Calculated properties

[r2SCAN+U] Fe3O2F4 [C2]: mean Fe Bader volume = 8.3 Å^3, mean O Bader volume = 13.5 Å^3, mean F Bader volume = 12.6 Å^3
[r²SCAN] Pd6TiCa [P4/mmm]: mean Ca Bader volume = 11.4 Å^3, mean Ti Bader volume = 9.6 Å^3, mean Pd Bader volume = 17.7 Å^3
[r²SCAN] Al5PdLa [P4/mmm]: mean La Bader volume = 21.7 Å^3, mean Pd Bader volume = 34.3 Å^3, mean Al Bader volume = 16.2 Å^3
[r²SCAN] AlGa3Cu4La2 [P-4m2]: mean La Bader volume = 21.9 Å^3, mean Cu Bader volume = 18.1 Å^3, mean Ga Bader volume = 18.4 Å^3, mean Al Bader volume = 12.5 Å^3